Calculated properties

| crystal | symmetry | functional | remark | mixing enthalpy with respect to Immm Mg₂Pt₂Ga and Immm Mg₂Au₂Ga [meV per atom] |
|---|---|---|---|---|
| Mg₂PtAuGa | #15 | HSE06 | doubtful | -8.491 |